Computed values

compound & space group & case & theory & volume [A^3/atom] \\
\hline
Mo$_{2}$TaV & #65 & - & optPBE-vdW & 15.9 \\
InZnGaAl2 & I4mm & - & DFT (r2SCAN) & 19.0 \\
C$_{5}$Mo$_{2}$Si$_{2}$Ti & #160 & - & DFT (r2SCAN) & 11.8 \\
Zr2Si2TeSe & P4mm & -1% biaxial strain in the (110) plane & hybrid DFT (HSE06) & 20.0 \\